First-principles data

## H interstitial in a W(110)/monoclinic HfO$_2$(010)/W(110) stack, 3.8 Å inside the electrode from interface 1, 9.4×10¹³ per cm²
r²SCAN results
remark: one site in one model; not checked against measurements
formation energy at the electrode's Fermi level (against H2 molecules): 0.79 eV

## substitutional O at the N site in an amorphous HfO$_2$ stack between TaN(001) electrodes, in the electrode's outer plane at interface 1, at a site bonded to 1 Hf + 5 Ta, 8.0×10¹³ per cm²
r²SCAN results
remark: one site in one model; not checked against measurements
formation energy at the electrode's Fermi level (against O2 molecules and N2 molecules): -0.99 eV

## La in place of Al in the a-Al$_2$O$_3$ stack between W(110) electrodes, with an added 6.2 O/nm², 2.9 Å from the electrode's outer plane at interface 1, at a site bonded to 4 O, 8.8×10¹³ per cm²
HSE06 results
remark: one site in one model; includes a wider rearrangement of the stack; a hybrid's energy for a metal is a doubtful reference; not checked against measurements
formation energy at the electrode's Fermi level (against double hcp La and fcc Al): 0.06 eV

## N vacancy in a stack of monoclinic HfO2(010) between TiN(001) electrodes with 3.7 more O per nm², 4.2 Å inside the electrode from interface 1, at a site bonded to 6 Ti, 9.4×10¹³ per cm²
r²SCAN results
remark: one site in one model; includes a wider rearrangement of the stack; not checked against measurements
formation energy at the electrode's Fermi level (against N2 molecules): 2.71 eV

## O interstitial in a stack of monoclinic HfO$_2$(001) between two TaC(001) electrodes, 3.9 Å inside the electrode from interface 2, 7.5×10¹³ per cm²
LAK results
remark: one site in one model; not checked against measurements
formation energy at the electrode's Fermi level (against O2 molecules): 1.68 eV

## N vacancy in a stack of orthorhombic Hf0.5Zr0.5O2 between TiN(111) electrodes with 5.6 more O per nm², 3.5 Å inside the electrode from interface 1, at a site bonded to 6 Ti, 6.3×10¹³ per cm²
r²SCAN results
remark: one site in one model; not checked against measurements
formation energy at the electrode's Fermi level (against N2 molecules): 3.05 eV

## O vacancy in a stack of orthorhombic Hf0.5Zr0.5O2 between W(001) electrodes, 2.0 Å from the electrode's outer plane at interface 1, at a site bonded to 2 Hf + 1 W, 7.5×10¹³ per cm²
PBEsol results
remark: one site in one model; not checked against measurements
formation energy at the electrode's Fermi level (against O2 molecules): 5.48 eV
scavenging energy to move this site's O into the electrode (negative if favourable) (between the electrode's inner atoms): 4.89 eV
energy to move this site's O to the nearer interface (negative if favourable): 0.57 eV

## interstitial C in a stack of monoclinic ZrO2(010) between TiN(001) electrodes with 5.5 more O per nm², 1.3 Å from the electrode's outer plane at interface 1, 9.2×10¹³ per cm²
LAK results
remark: one site in one model; not checked against measurements
formation energy at the electrode's Fermi level (against graphite): 3.00 eV